Computed values

## Sr3CaSb8 (Cm, #8)
AM05 results
remark: doubtful: it includes the strain energy of another functional's geometry
ΔH_mix relative to SrSb2 (P21/m) and CaSb2 (P21/m): 6.052 meV per atom